DFT results

Q: What does rVV10 give for the (100) surface of FeB-type HfSi [Pnma] (6.9 Å film) (remark: doubtful: it includes the strain energy of another functional's geometry)?
A: The surface energy is 2.52 J m⁻².

Q: What does MACE-MPA-0 (machine-learned potential) give for tetragonal Fe2LaGe2 (100) [I4/mmm, #139] (10.2 Å thin film)?
A: The surface energy is 1.32 J m⁻².

Task: estimate the PET-OMat-S (machine-learned potential) result for the (110) surface of IrCoNiCu [Pmm2] (4.2 Å film).
Answer: surface energy 1.92 J m⁻²

Task: estimate the r²SCAN result for monoclinic InAl5P6 (010) [Cm, #8] (17.6 Å thin film) (remark: doubtful: it includes the strain energy of another functional's geometry).
Answer: surface energy 1.04 J m⁻²

Q: What does MACE-MPA-0 (machine-learned potential) give for the (010) surface of BeNi3Al2 [Cmmm] (12.0 Å film)?
A: The surface energy is 1.54 J m⁻².

Task: estimate the r²SCAN result for monoclinic Hg3CdZn2Te6 (010) [Cm, #8] (13.4 Å thin film).
Answer: surface energy 0.17 J m⁻²

In experiments on the (001) surface of MgO (Fm-3m), the surface energy is 1.15 J/m² ((001) face, extrapolated to 0 K).
Q: What does GGA-PBEsol give for the (001) surface of MgO [Fm-3m] (6.2 Å film) (remark: doubtful: it includes the strain energy of another functional's geometry)?
A: The surface energy is 0.96 J m⁻².

Q: What does TPSS give for trigonal Pb3S2Se (10-10) [P-3m1, #164] (14.6 Å thin film) (remark: doubtful: it includes the strain energy of another functional's geometry)?
A: The surface energy is 0.39 J m⁻².

Q: What does GGA-PBEsol give for the (010) surface of orthorhombic CaCl2 [Pnnm] (19.2 Å film)?
A: The surface energy is 0.28 J m⁻².

Q: What does MACE-MPA-0+D3(BJ) (machine-learned potential) give for anti-K2NiF4-type Bi2Ca4O (100) (4.7 Å thin film)?
A: The surface energy is 0.89 J m⁻².

Task: estimate the r²SCAN result for chalcopyrite zinc silicon phosphide (110) [I-42d, #122] (5.7 Å thin film).
Answer: surface energy 1.01 J m⁻²

Q: What does GGA-PBE give for tetragonal PdCoGeSi (110) [P4mm, #99] (4.6 Å thin film)?
A: The surface energy is 0.89 J m⁻².

Task: estimate the GGA-PBE result for orthorhombic Sc2YN3 (010) [Immm, #71] (6.9 Å thin film) (remark: doubtful: it includes the strain energy of another functional's geometry).
Answer: surface energy 1.03 J m⁻²

Q: What does GGA-PBEsol give for orthorhombic osmium diboride (100) (4.3 Å thin film)?
A: The surface energy is 3.06 J m⁻².

Q: What does MACE-MPA-0 (machine-learned potential) give for E-phase NiTiSi (001) (7.0 Å thin film)?
A: The surface energy is 2.46 J m⁻².

Task: estimate the r²SCAN result for tetragonal Ni2CoSi6 (100) [I4/mmm, #139] (5.7 Å thin film).
Answer: surface energy 1.73 J m⁻²

Task: estimate the PET-OMAD-S (machine-learned potential) result for rhombohedral Hf5C2N3 (100) [R-3m, #166] (11.1 Å thin film).
Answer: surface energy 3.68 J m⁻²

Task: estimate the GGA-PBE result for a (100) slab of tetragonal HfTiO4 (hafnium titanate) [I-4m2, #119] (7.8 Å thin film) (remark: doubtful: it includes the strain energy of another functional's geometry).
Answer: surface energy 0.63 J m⁻²

Task: estimate the PET-OMat-S (machine-learned potential) result for the (110) surface of CsCl-type SmCd [Pm-3m] (5.4 Å film).
Answer: surface energy 0.82 J m⁻²

Q: What does r²SCAN give for hexagonal PbGe2C (11-20) [P-6m2, #187] (9.8 Å thin film) (remark: doubtful: it includes the strain energy of another functional's geometry)?
A: The surface energy is 0.72 J m⁻².

Q: What does GGA-PBE give for the (110) surface of VPtSi [F-43m] (6.2 Å film) (remark: doubtful)?
A: The surface energy is 1.72 J m⁻².

Task: estimate the PET-OMat-S (machine-learned potential) result for trigonal GaInSb2 (11-20) [P3m1, #156] (6.8 Å thin film).
Answer: surface energy 0.34 J m⁻²

Task: estimate the PET-OMat-S (machine-learned potential) result for the (001) surface of In2B [Pnnm] (9.5 Å film).
Answer: surface energy 0.64 J m⁻²

Task: estimate the LAK result for the (010) surface of Ge2BiSbTe5 [Cm] (12.1 Å film) (remark: doubtful: it includes the strain energy of another functional's geometry).
Answer: surface energy 0.08 J m⁻²